* CsLiBaBr4 [P21/m, No. 11]: r2SCAN+rVV10 volume 34.5 Å³/atom
* Cu4CdZnSn2S8 [P-42m, No. 111]: r2SCAN with spin–orbit coupling valence spin splitting 0.00 meV, valence spin splitting coefficient α 0.07 eV Å, conduction spin splitting 2 meV, conduction spin splitting coefficient α 0.26 eV Å
* LaRh3B2 [P6/mmm]: r2SCAN colour CIELAB (L*) 75, colour CIELAB (a*) 6, colour CIELAB (b*) 5, colour CIELAB (C*) 8
* Ra2YO3Cl [P4/nmm, No. 129]: r2SCAN calculated least direct gap with spin-orbit coupling 4.02 eV
* CdBiSb [P-1, No. 2]: r2SCAN+rVV10 interband ε2 (3 eV) 16, interband ε2 (5 eV) 4.3
* Sr4InP [C2/c, No. 15]: r2SCAN shear modulus 10.2 GPa, Young's modulus 26.5 GPa, Poisson ratio 0.30, density 3.61 g/cm³, hydrostatic bulk modulus 21.7 GPa, universal anisotropy index 4.1
* MgPdAu [Cm]: r2SCAN elastic constant (C46) 0.8 GPa
* RbNiCr2O8 [P-3, No. 147]: r2SCAN+U mean Bader charge (Rb) 0.91 e, mean Bader charge (Ni) 1.59 e, mean Bader charge (Cr) 2.20 e, mean Bader charge (O) -0.86 e
* La2Pd2Ga [P4/mbm]: r2SCAN resistivity times mean free path along worst axis 18.4 ×10⁻¹⁶ Ω m²
* CaIrGaSn [Cmc21, No. 36]: r2SCAN electrons per atom (filled shells, Ir 5d) 8.3, band centre from the Fermi level (filled shells, Ir 5d) -2.60 eV, electrons per atom (filled shells, Ga 4s) 1.3, band centre from the Fermi level (filled shells, Ga 4s) -6.49 eV, electrons per atom (filled shells, Ga 4p) 2.4, band centre from the Fermi level (filled shells, Ga 4p) -3.14 eV
* Rb3Ac(BO3)2 [P-3m1, No. 164]: r2SCAN energy above hull 0.0 meV/atom, cohesive energy 5.54 eV/atom, density 4.68 g/cm³, formation energy with spin-orbit coupling -2.611 eV/atom
* Sc6Ru2Bi [Immm, No. 71]: r2SCAN states at the Fermi level per eV per atom of its element (Sc 3d) 1.00, states at the Fermi level per eV per atom of its element (Ru 4d) 0.34, states at the Fermi level per eV per atom of its element (Bi 6s) 0.010, states at the Fermi level per eV per atom of its element (Bi 6p) 0.096